Calculations on C4H4N4O2Zn (space group P21/c) with r2SCAN+rVV10 yield an occupation n_3d per Zn atom of 9.9, a normalized first moment of the occupied Zn 3d projected density of states about the VBM of -4.15 eV, an occupation n_2p per C atom of 2.6, a normalized first moment of the occupied C 2p projected density of states about the VBM of -4.73 eV, an occupation n_2p per O atom of 4.8 and a normalized first moment of the occupied O 2p projected density of states about the VBM of -3.09 eV.
With r²SCAN, we obtain for LaRhPdIn (space group P-3m1) an enthalpy of formation of -0.77 eV per atom.